- Ca8Ni3Pt (Pm), -2.4% uniaxial strain along [001], other dimensions held: r²SCAN mean distance to the nearest neighbour 2.740 Å, shortest distance from Ni to its first shell of neighbours 2.353 Å, longest distance from Ni to its first shell of neighbours 2.539 Å
- FeRe3Hf2 (R-3m): GGA-PBEsol volume 16 Å³ per atom